Calculated properties

DFT-PBEsol run on orthorhombic In2Ga2AsN3 (Fmm2) finished: excess enthalpy over a mechanical mixture of P-4m2 InGaAs2 and P-4m2 InGaN2 = 157.7 meV per atom